When Sr2IrCuO6 (I4/m) is calculated with GGA-PBEsol (remark: not the ground state; without LO-TO splitting), the highest Γ-point phonon frequency is 658 1/cm.
When Co5Cu (P-6m2) is calculated with GGA-PBEsol (remark: without LO-TO splitting), the highest Γ-point phonon frequency is 300 1/cm.
When In2MgRu (Cmcm) is calculated with GGA-PBEsol (remark: without LO-TO splitting), the highest Γ-point phonon frequency is 237 1/cm.
We ran PET-MAD-S 1.6 (machine-learned potential) on GeNSc3 (P4/mbm) (remark: without LO-TO splitting) and found that its highest Γ-point phonon frequency is 527 1/cm.